compound	symmetry	method	remark	result	experiment
P6₃cm YInO₃(101̄0) with a Fm3̄m TiC(100) overlayer	-	r2SCAN+rVV10 with HSE06 band edges	this method failed a lab check: a barrier's change between two metals on one substrate	electron barrier height 0.985 eV; hole barrier height 2.59 eV	-
Pm-3m Ni3Si(100) on P21/c Bi2O3(10-1)	-	r2SCAN+rVV10	-	minimum interfacial distance 1.91 Å; interface dipole 1.67 eV	-
P63/mmc Er(10-11) on P63/mmc SrCuAs(0001), fit 2	-	r2SCAN+rVV10	-	minimum interfacial distance 3.35 Å; interface dipole 1.07 eV	-
R3̄c Al₂O₃(011̄2) covered by I4/mmm Ca₄As₂O(101), fit 2	-	r2SCAN+rVV10	-	W_sep 1.73 J m⁻²; minimum interfacial distance 1.79 Å; interface dipole -0.928 eV	-
IrRh₃	I4/mmm, #139	DFT-r2SCAN	-	V/N 13.8 Å³/atom	-
Cm InGa₃N₄(010) [wurtzite (11-20)] covered by P6₃/mmc Ti(101̄1)	-	r2SCAN+rVV10	-	minimum interfacial distance 1.97 Å; interface dipole 0.193 eV	-
I4mm BaSrTi₂O₆(110) [perovskite (100)] on Pnma YCuS₂(100)	-	r2SCAN+rVV10 with HSE06 band edges	-	valence-band offset (BaSrTi₂O₆ minus YCuS₂) -2.66 eV; conduction-band offset (BaSrTi₂O₆ minus YCuS₂) -2.00 eV	-
I4mm BaSrTi₂O₆(110) [perovskite (100)] covered by P4/nmm LaCuOS(001)	-	r2SCAN+rVV10	-	W_sep 1.67 J m⁻²; minimum interfacial distance 1.92 Å; interface dipole -0.357 eV	-
P2₁/c ZrO₂(110) with a P3̄m1 NiTe₂(0001) overlayer	-	r2SCAN+rVV10 with HSE06 band edges	this method failed a lab check: a barrier's change between two metals on one substrate	electron barrier height 3.02 eV; hole barrier height 2.19 eV	-
P63/mmc WSe2(0001) on P4mm BaTiO3(100)	-	r2SCAN+rVV10 with HSE06 band edges	-	valence-band offset (WSe₂ minus BaTiO₃) 1.96 eV; conduction-band offset (WSe₂ minus BaTiO₃) 0.0929 eV	-
Sr2CaO3	P-3m1	DFT-r2SCAN	-	formation energy -3.03 eV per atom	-
MgZn4Se5	P3m1	DFT-r2SCAN	-	compression modulus 61 GPa	-
Cmce Ga(001) covered by Fm3̄m Au(111)	-	r2SCAN+rVV10	-	W_sep 1.83 J m⁻²; minimum interfacial distance 2.49 Å; work function of Au minus that of Ga 1.06 eV	-
R3̄m GeSb₂Te₄(0001) covered by Pca2₁ HfO₂(100)	-	r2SCAN+rVV10	-	W_sep 0.341 J m⁻²; minimum interfacial distance 3.04 Å; interface dipole 0.713 eV	-
G-phase Ge₇Ni₁₆Sc₆	-	DFT-r2SCAN	the magnetic order is undecided	magnetic moment per atom 0.03 μ_B/atom	-
Fm-3m PrH2(110) on Pnnm CaBr2(110)	-	r2SCAN+rVV10 with HSE06 band edges	this method failed a lab check: a barrier's change between two metals on one substrate; 4f levels left out	electron barrier height 0.744 eV; hole barrier height 5.14 eV	-
La₅Si₃	P6₃/mcm, #193	DFT-r2SCAN	-	calculated band-gap energy 0.00 eV	La5Si3 (I4/mcm): band gap = 0 eV (a metal, no gap)
I4/mmm Bi₂O₂Te(101) on I4₁/amd ZrSiO₄(100)	-	r2SCAN+rVV10 with HSE06 band edges	-	valence-band offset (Bi₂O₂Te minus ZrSiO₄) 3.47 eV; conduction-band offset (Bi₂O₂Te minus ZrSiO₄) -2.82 eV	-
Fm3̄m Cs₂SnCl₆(100) on F4̄3m BP(100)	-	r2SCAN+rVV10 with HSE06 band edges	-	valence-band offset (Cs₂SnCl₆ minus BP) -0.913 eV; conduction-band offset (Cs₂SnCl₆ minus BP) 1.06 eV	-
In0.6875Ga0.3125As0.3125P0.6875/Al0.5625Ga0.4375As on GaAs(001)	-	HSE06 + spin-orbit coupling	-	conduction-band offset (Al₀.₅₆₂₅Ga₀.₄₃₇₅As minus In₀.₆₈₇₅Ga₀.₃₁₂₅As₀.₃₁₂₅P₀.₆₈₇₅) 0.512 eV; valence-band offset (In₀.₆₈₇₅Ga₀.₃₁₂₅As₀.₃₁₂₅P₀.₆₈₇₅ minus Al₀.₅₆₂₅Ga₀.₄₃₇₅As) 0.158 eV; calculated band gap of In₀.₆₈₇₅Ga₀.₃₁₂₅As₀.₃₁₂₅P₀.₆₈₇₅ 1.29 eV; calculated band gap of Al₀.₅₆₂₅Ga₀.₄₃₇₅As 1.96 eV	-
Fm3̄m SrS(100) covered by Pnma MoO₃(100)	-	r2SCAN+rVV10	-	W_sep 0.448 J m⁻²; minimum interfacial distance 2.58 Å; interface dipole 2.06 eV	-
I-42d CuBSe2(103) on P42/nmc ZrO2(100), fit 2	-	r2SCAN+rVV10	-	W_sep 0.697 J m⁻²; minimum interfacial distance 1.83 Å; interface dipole 1.25 eV	-
Pa-3 SrN2O6(111) on R-3m Sb2Te3(0001)	-	r2SCAN+rVV10 with HSE06 band edges	-	valence-band offset (SrN₂O₆ minus Sb₂Te₃) -4.66 eV; conduction-band offset (SrN₂O₆ minus Sb₂Te₃) 0.908 eV	-
Fd3̄m Ge(110) covered by P4mm PbTiO₃(100), fit 3	-	r2SCAN+rVV10	-	W_sep 0.875 J m⁻²; minimum interfacial distance 1.85 Å; interface dipole -0.780 eV	-
F4̄3m BP(111)B on P4₂/nmc HfO₂(101), fit 2	-	r2SCAN+rVV10 with HSE06 band edges	-	valence-band offset (BP minus HfO₂) 4.06 eV; conduction-band offset (BP minus HfO₂) -0.293 eV	-
Fm3̄m Cu(100) covered by R3̄m MoB₂(101̄4), fit 3	-	r2SCAN+rVV10	-	W_sep 3.15 J m⁻²; minimum interfacial distance 2.03 Å; work function of MoB₂ minus that of Cu 0.141 eV	-
InₓAl₁₋ₓN (x = 0.0625)/In₀.₀₆₂₅Al₀.₂₅Ga₀.₆₈₇₅N, strained to GaN (0001)	-	HSE06 + spin-orbit coupling	-	conduction-band offset (In₀.₀₆₂₅Al₀.₂₅Ga₀.₆₈₇₅N minus In₀.₀₆₂₅Al₀.₉₃₇₅N) -0.875 eV; calculated band gap of In₀.₀₆₂₅Al₀.₉₃₇₅N 4.72 eV; calculated band gap of In₀.₀₆₂₅Al₀.₂₅Ga₀.₆₈₇₅N 3.47 eV	-
P2₁/c HfO₂(111̄) covered by P6₃/mmc Tc(101̄0)	-	r2SCAN+rVV10	this method failed a lab check: work of separation	W_sep 1.74 J m⁻²	-
PtSi3 on amorphous HfSiO4	-	DFT-r2SCAN	a learned potential made the glass	work function of the separated electrode 4.66 eV; unrelaxed W_sep 1.20 J m⁻²	-
Mo(110)/scheelite-structured PbWO₄(101) interface	-	r2SCAN+rVV10	this method failed a lab check: a work of adhesion's change between two substrates	W_sep 0.960 J m⁻²; work of adhesion (limited to the metal's work of cohesion) 0.960 J m⁻²; angle of contact 136 °	-
I4/mmm Rb₂HgO₂(001) with a Pnnm NiSb₂(101) overlayer	-	r2SCAN+rVV10 with HSE06 band edges	this method failed a lab check: a barrier's change between two metals on one substrate	electron barrier height 2.66 eV; hole barrier height 0.736 eV	-
Pmn21 Ag3PS4(010) on Fm-3m HgF2(111)	-	r2SCAN+rVV10	-	W_sep 0.695 J m⁻²; minimum interfacial distance 2.46 Å; interface dipole -0.780 eV	-